DFT results

Q: What does r²SCAN+rVV10 give for Ti6Si2B (P-62m)?
A: The density is 4.51 g/cm³, the energy above competing phases is -20 meV/atom, the cohesive energy is 5.76 eV/atom and the states at Fermi level is 0.51 per eV per atom.